{"compound": "Mg4RhPt3", "space_group": "I4/mmm", "method": "DFT-r2SCAN", "real dielectric function ε_1(633 nm)": -12, "ε″(633 nm)": 19}
{"compound": "Rh4GeSi3", "space_group": "Pm, monoclinic", "method": "DFT-r2SCAN", "real dielectric function ε_1(633 nm)": 19, "ε″(633 nm)": 12}